First-principles data

ZrO2 in the monoclinic P21/c phase with cation-site fractions of 3.12% La and 3.12% Ga and a compensating O-site vacancy fraction of 1.56%, unstressed, disorder represented by a single Zr30LaGaO63 quasirandom cell / HSE06 on r2SCAN+rVV10 geometries (remark: not checked against measurements) / relative energy with respect to the ferroelectric Pca2_1 phase -47.2 meV per formula unit
ZrO2 in the monoclinic P21/c phase with cation-site fractions of 3.12% Al and 3.12% Gd and a compensating O-site vacancy fraction of 1.56%, unstressed, disorder represented by a single Zr30AlGdO63 quasirandom cell / HSE06 on r2SCAN+rVV10 geometries (remark: not checked against measurements) / relative energy with respect to the ferroelectric Pca2_1 phase -53.4 meV per formula unit
Ti-doped m-ZrO2 (P21/c), 3.12 cat% Ti, unstressed, disorder represented by a single Zr31TiO64 quasirandom cell / DFT (LDA) (remark: not checked against measurements) / relative energy with respect to the ferroelectric Pca2_1 phase -41.3 meV per formula unit
non-polar orthorhombic (Pbcn) HfO2 with Te on 6.25% of the cation sites, stress-free, one quasi-random Hf30Te2O64 cell / r2SCAN+rVV10 (remark: not checked against measurements) / relative energy with respect to the ferroelectric Pca2_1 phase 76.6 meV per formula unit